Task: estimate the DFT-r2SCAN result for Sr2Ga2SiO7 (P2_1, no. 4).
Answer: Bader volume averaged over Sr sites 17.1 Å^3, Bader volume averaged over Ga sites 8.9 Å^3, Bader volume averaged over Si sites 2.9 Å^3 and Bader volume averaged over O sites 16.3 Å^3

Task: estimate the r2SCAN+rVV10 result for Na4HgSe3 (Cc, no. 9).
Answer: Bader volume averaged over Na sites 10.8 Å^3, Bader volume averaged over Hg sites 32.5 Å^3 and Bader volume averaged over Se sites 48.5 Å^3

Q: What does DFT-r2SCAN give for Pd8CuGa2 (Immm, no. 71)?
A: The Bader volume averaged over Pd sites is 16.1 Å^3, the Bader volume averaged over Cu sites is 11.4 Å^3 and the Bader volume averaged over Ga sites is 11.1 Å^3.

Q: What does r2SCAN+rVV10 give for technetium(IV) iodide (P2/c, no. 13)?
A: The Bader volume averaged over Tc sites is 16.0 Å^3 and the Bader volume averaged over I sites is 41.3 Å^3.

Task: estimate the DFT-r2SCAN result for KHPO3F (P2_1, no. 4).
Answer: Bader volume averaged over K sites 20.0 Å^3, Bader volume averaged over H sites 1.2 Å^3, Bader volume averaged over P sites 3.0 Å^3, Bader volume averaged over O sites 18.7 Å^3 and Bader volume averaged over F sites 16.1 Å^3

Task: estimate the r2SCAN+rVV10 result for C20H12FeN8Pt (P-1).
Answer: Bader volume averaged over Fe sites 7.5 Å^3, Bader volume averaged over Pt sites 23.2 Å^3, Bader volume averaged over C sites 10.7 Å^3, Bader volume averaged over N sites 14.8 Å^3 and Bader volume averaged over H sites 6.5 Å^3

Q: What does DFT-r2SCAN give for Ti2MoSn (Cmcm)?
A: The Bader volume averaged over Ti sites is 11.2 Å^3, the Bader volume averaged over Mo sites is 21.5 Å^3 and the Bader volume averaged over Sn sites is 24.6 Å^3.

Task: estimate the DFT-r2SCAN result for KTl2ReF8 (P2/m, no. 10).
Answer: Bader volume averaged over K sites 21.4 Å^3, Bader volume averaged over Tl sites 33.4 Å^3, Bader volume averaged over Re sites 10.2 Å^3 and Bader volume averaged over F sites 16.7 Å^3